Calculated properties

ordered Sn0.5Ge0.5Se (Pmc2_1), -1.5% uniaxial strain along [100]
functional: DFT-LDA
strain energy per atom: 1.081 meV per atom
uniaxial stress (tension positive): -0.974 GPa

ScAlIn2O6 (R3), -4.5% uniaxial strain along [0001]
functional: GGA-PBEsol
strain energy per atom: 14.50 meV per atom
uniaxial stress (tension positive): -8.823 GPa

Pd3Ni3GeSi2 (P-6), -3% biaxial strain in the (0001) plane
functional: SevenNet-0 (machine-learned potential)
strain energy per atom: 13.26 meV per atom
mean in-plane normal stress in the tension-positive convention: -5.891 GPa

tetragonal BaTiO3, +3% biaxial strain in the (110) plane, other dimensions held
functional: MACE-MPA-0+D3(BJ) (machine-learned potential)
strain energy per atom: 20.59 meV per atom
mean in-plane normal stress in the tension-positive convention: 7.658 GPa

InNaO (P4/mmm), +1.2% biaxial strain in the (001) plane
functional: PET-OMAD-S (machine-learned potential)
strain energy per atom: 1.385 meV per atom
mean in-plane normal stress in the tension-positive convention: 1.082 GPa

Sb2Se2Te (R-3m), -2% biaxial strain in the (0001) plane
functional: PBE+D3(BJ)
strain energy per atom: 6.082 meV per atom
mean in-plane normal stress in the tension-positive convention: -1.766 GPa

Ti7NiSi8 (Pm), -2.25% biaxial strain in the (001) plane, other dimensions held
functional: PET-OMat-S (machine-learned potential)
strain energy per atom: 16.41 meV per atom
mean in-plane normal stress in the tension-positive convention: -8.429 GPa

PbSi9 (I-4), +5.4% shear strain between [110] and [001]
functional: GFN1-xTB (tight binding)
strain energy per atom: 10.70 meV per atom
τ_shear: 2.699 GPa

InGaAlSb3 (Imm2), +1% biaxial strain in the (100) plane
functional: PET-OMat-S (machine-learned potential)
strain energy per atom: 1.664 meV per atom
mean in-plane normal stress in the tension-positive convention: 0.834 GPa

hexagonal-diamond Ge (P6_3/mmc), -2.25% uniaxial strain along [11-20]
functional: PET-OMAD-S (machine-learned potential)
strain energy per atom: 4.305 meV per atom
uniaxial stress (tension positive): -2.676 GPa

FeCo2 (R3m), +1.5% biaxial strain in the (10-10) plane
functional: SevenNet-l3i5 (machine-learned potential)
strain energy per atom: 5.214 meV per atom
mean in-plane normal stress in the tension-positive convention: 4.616 GPa

zinc-blende ZnTe, +1% biaxial strain in the (111) plane
functional: GGA-PBE
strain energy per atom: 1.526 meV per atom
mean in-plane normal stress in the tension-positive convention: 0.898 GPa

PtTe2, two-dimensional crystal, +1% biaxial strain in its plane
functional: GGA-PBEsol
remark: doubtful
strain energy per atom: 2.432 meV per atom

SiO2 (Ama2), -1% biaxial strain in the (100) plane
functional: non-SCC DFTB (tight binding)
strain energy per atom: 0.618 meV per atom
mean in-plane normal stress in the tension-positive convention: -0.694 GPa

Pt3NiSi4 (Pm), +2% biaxial strain in the (001) plane, other dimensions held
functional: GGA-PBE
remark: doubtful
strain energy per atom: 13.18 meV per atom

ordered W0.5Mo0.5N (Pmm2), -3% biaxial strain in the (100) plane, other dimensions held
functional: MACE-MPA-0 (machine-learned potential)
strain energy per atom: 65.29 meV per atom
mean in-plane normal stress in the tension-positive convention: -38.98 GPa